[optB88-vdW//rev-vdW-DF2] ring opening of adsorbed cyclo[C(C)CCHCHCHCH] to CCHCHCHCHCC* on Mo(110) (remark: the same calculation in rev-vdW-DF2 missed its lab check): activation barrier relative to the adsorbed reactant = 0.97 eV
[RPBE//rev-vdW-DF2] the reaction CH3OH* → CH2OH* + H* on Ru(0001) precovered with 1.9 (EtCp) per nm², 1.59 nm² cell: activation barrier relative to the adsorbed reactant = 1.27 eV, reverse Ea relative to isolated adsorbed products = 0.95 eV
[rev-vdW-DF2] the reaction HCOOH* → COOH* + H* on Rh(111) precovered with 6.0 CO per nm², 1.01 nm² cell (remark: this method missed its lab check on clean surfaces' barriers): activation barrier relative to the adsorbed reactant = 0.55 eV, reverse Ea relative to isolated adsorbed products = 0.92 eV
[r2SCAN+rVV10//rev-vdW-DF2] the reaction HCOOH* → CHOH* + O* on Ir(111) precovered with 11.6 F per nm², 1.03 nm² cell (remark: the same calculation in rev-vdW-DF2 missed its lab check on clean surfaces' barriers): activation barrier relative to the adsorbed reactant = 1.89 eV, reverse Ea relative to isolated adsorbed products = 1.51 eV, transition-state energy relative to that on the clean surface, both referenced to the gas phase = -0.14 eV